Simulation summary

| formula | symmetry | case | method | remark | result |
|---|---|---|---|---|---|
| gas-phase reaction Co(iPr-amd)2 → Co(CH3CH(CH3)NC(CH3)NCHCH3)(iPr-amd) + CH3 | - | iPr-amd: N,N'-diisopropylacetamidinate | optB88-vdW//PBE0-D3(BJ) | not checked against measurements; a ground state's spin is unsure | reaction enthalpy at 298 K 229.9 kJ/mol |
| reaction MoH2Cp2* + O* → MoH2(Cp)* + cyclo[CH(O)CHCHCHCH]* on Mo(110) | - | - | harmonic transition-state theory on r2SCAN+rVV10//rev-vdW-DF2 | the same calculation in rev-vdW-DF2 missed its lab check on barriers; a lower minimum lies just before the saddle | log10 of the forward rate constant in s⁻¹ (200 °C, per site at unit coverages) 3.8; log10 of the forward rate constant in s⁻¹ (300 °C, per site at unit coverages) 5.5; log10 of the forward rate constant in s⁻¹ (400 °C, per site at unit coverages) 6.7 |
| GaInZnO4 | No. 160 | silicon-on-gallium substitution, ordered structure, charge state +1, phonon-carrier scattering neglected, directionally averaged | HSE06 (partly with r2SCAN force constants) + T-matrix and Boltzmann transport | the same calculation in r2SCAN missed its lab check on dopants that give free carriers; the defect's scattering is probably a little low; the real, disordered material conducts heat much less well | threshold defect concentration (lowering the lattice thermal conductivity at 300 K by 10%) 2.1e+20 cm⁻³ |
| dissociative electron attachment to gas-phase SeOBr yielding SeO⁻ + Br | - | - | ωB97M-V//ωB97X-D3(BJ) | not checked against measurements | thermochemical threshold energy at 0 K 0.26 eV |
| fcc Ir | Fm-3m | Re migration by the vacancy mechanism, path: the lowest for long-range travel, on Ir's site, paired with a vacancy of Ir | RPBE | a rival form or path lies close; the same calculation in PBEsol missed its lab check | migration volume (positive if pressure raises the barrier) 3.9 Å³; slope of the migration barrier with tensile biaxial strain in the (111) plane (minimum over orientations) -148 meV/%; slope of the migration barrier with tensile biaxial strain in the (111) plane (maximum over orientations) -96 meV/%; slope of the migration barrier with tensile strain under uniaxial stress along [100] (minimum over orientations) -175 meV/%; slope of the migration barrier with tensile strain under uniaxial stress along [100] (maximum over orientations) 33 meV/% |
| adsorbed MoO2I2 on Si-terminated Mo5Si3(110) | - | - | rev-vdW-DF2 | - | zero-point energy change on adsorption 0.01 eV; net Bader charge on the adsorbate -2.08 e; work function change on adsorption (one adsorbate per 1.01 nm²) 0.57 eV; highest harmonic wavenumber of the adsorbate 681 cm-1 |
| elementary step BHOH* + * → BOH* + H* on Ru(0001) | - | - | r2SCAN+rVV10//rev-vdW-DF2 | the same calculation in rev-vdW-DF2 missed its lab check; a bond is so stretched that an adsorbate may be little more than its pieces | activation barrier from the adsorbed reactant 0.00 eV |
| SiH3 adsorbed on a (111) rhodium surface already carrying 1.3 acetylacetonate groups per square nanometer | - | 1.57 nm² cell, acac: acetylacetonate | RPBE//rev-vdW-DF2 | the same calculation in rev-vdW-DF2 missed its lab check on clean surfaces; a bond is so stretched that an adsorbate may be little more than its pieces; an adsorbed state may be short-lived | formation energy (against SiH4(g) and H2(g)) -1.50 eV |
| clean AlN(10-10) | - | reaction SiH4(g) → SiH3* + H* (dissociative adsorption; SiH3 goes to the Al atom and H to the N atom) at two top atoms that surface each other across a trough (bare Al and bare N), 1.23 nm² cell | transition-state theory on HSE06-D3(BJ)//r2SCAN+rVV10 | r2SCAN+rVV10 missed its lab check on barriers | log10 of the rate of crossing the barrier in s⁻¹ (from the gas at 1 Torr, per free site, 1100 °C) 3.8; log10 of the rate of crossing the barrier in s⁻¹ (from the gas at 1 Torr, per free site, 1350 °C) 3.8; log10 of the rate of crossing the barrier in s⁻¹ (from the gas at 1 Torr, per free site, 1600 °C) 3.9; log10 of the rate constant of crossing the barrier in s⁻¹ (from the adsorbed state, 1100 °C) 10.6; log10 of the rate constant of crossing the barrier in s⁻¹ (from the adsorbed state, 1350 °C) 10.9; log10 of the rate constant of crossing the barrier in s⁻¹ (from the adsorbed state, 1600 °C) 11.1 |
| non-crystalline HfO2 with 6.7 surface OH groups per square nanometer | - | reaction C4H4N* + H2O → pyrrole + OH* at a full inhibitor layer of pyrrole (bound by pyrrole + OH* → C4H4N* + H2O; 3.3 per nm²), 1.19 nm² supercell, gas pressure 10 Pa | transition-state theory on optB88-vdW//r2SCAN+rVV10 | r2SCAN+rVV10 missed its lab check on layers' densities and losses; one patch of a glass that a learned potential made | Arrhenius activation energy of desorption of the gaseous product (250 °C) 0.87 eV; log10 of the rate constant of desorption of the gaseous product in s⁻¹ (250 °C) 8.3 |
| amorphous oxide of Ga and Zn in the atomic ratio 1:5 | - | Zn atom (bonded to 4 O; 3.88 Å from the defect) at interstitial H (charge -1; as H on metal; nearest metals Zn at 1.6 Å, Zn at 2.7 Å, Zn at 2.8 Å, Zn at 3.0 Å and Zn at 3.2 Å) | HSE06 on r2SCAN geometries | such values missed their lab check; a learned potential made the glass; usually not the lowest form at this charge; includes a lasting rearrangement of the glass | quadrupole coupling C_Q of ⁶⁷Zn 15.9 MHz |
| bare TiN(100) | - | reaction hexyne → C6H10* (in which its C bonds to the surface's N; hexyne = 3-hexyne), 1.16 nm² cell, gas at 10 Pa | transition-state theory on rev-vdW-DF2//r2SCAN+rVV10 | this method missed its lab check on sticking probabilities; the product can fall back, so it assumes a further step that takes 1 s; with estimated vibrations | log10 of the net rate per site in s⁻¹, ignoring competing reactions (150 °C) -4.6; log10 of the net rate per site in s⁻¹, ignoring competing reactions (250 °C) -6.3; log10 of the net rate per site in s⁻¹, ignoring competing reactions (350 °C) -7.4; log10 of the net rate per site in s⁻¹, ignoring competing reactions (450 °C) -8.1 |
| Cl substituting for Si at the metastable form of the coincidence interface of Si-terminated NiSi2(111) with O-terminated α-quartz SiO2(0001) | - | solute occupying an Si site 1.2 Å from the interface plane, one per 0.88 nm², surface cells matched 7:4, rotated by 19.1°, SiO2 strained 2.4% and 2.4% | r²SCAN | not checked against measurements; an idealized interface, with no sites tried inside the SiO2; the partner has distorted; the clean interface may be only metastable; the solute relaxes over 1 Å off that site | segregation energy from a substitutional site in bulk NiSi2 (negative if bound) -2.27 eV |
| gas-phase dissociative electron attachment e⁻ + SnH3(OMe) → SnH3⁻ + OCH3 | - | - | r2SCAN-D4//ωB97X-D3(BJ) | not checked against measurements | thermochemical threshold energy at 0 K 1.18 eV |
| gas-phase dissociative ionization e⁻ + ZnEt(NH2) → Zn(NH2)⁺ + C2H5 + 2 e⁻ | - | - | PBE0-D3(BJ)//ωB97X-D3(BJ) | not checked against measurements | thermochemical threshold energy at 0 K 10.86 eV |
| SiO2(101) (α-cristobalite, 4.9 single silanols/nm²) | - | band of the O-H stretch of hydrogen-bonded OH bonded to Hf and Si (one mode per cell) at the reacting site before the step O-HfCl3* + H2O → O-HfCl2(OH)* + HCl (earlier: HfCl4 binds at O-H and loses Cl as HCl), supercell cross-section 1.6 nm² | rev-vdW-DF2 | - | mean length of the stretching bonds 0.990 Å |